Computed values

We ran DFT-LDA on AlGa$_2$YN$_4$ (Pm) and found that its mean distance from the Y site to its 4 nearest neighbours is 2.176 Å.